Computed values

At the DFT-PBE level, Sn incorporated on the Ti sublattice (SnTi) (next to 2 C and 1 N) in Ti4CN (Cmmm) (1 out of 16) (remark: doubtful: it includes the strain energy of another functional's geometry) shows a substitution energy of 3.65 eV.

According to DFT-r2SCAN, Si incorporated on the P sublattice (SiP) in cristobalite-type boron phosphate (I-4) (1 out of 5) has a cell length a of 4.382 Å, a unit cell dimension c of 6.758 Å, an average nearest-neighbor distance at the 4-coordinate dopant site of 1.613 Å and a volumetric strain based on volume per atom of 2.717 %.

At the DFT-PBE level, Se incorporated on the Sb sublattice (SeSb) (next to 2 Al and 2 Ga) in GaAl2Sb3 (Cm) (1 out of 15) shows a cell length a of 7.607 Å, a length of lattice vector b of 13.18 Å, a unit cell dimension c of 4.421 Å, an average nearest-neighbor distance at the 4-coordinate dopant site of 2.652 Å and a volumetric strain based on volume per atom of 0.184 %.

According to PET-MAD-S 1.6 (machine-learned potential), ordered In0.5Al0.5BP2 (Amm2) has a cell volume per atom of 16.8 A^3/atom.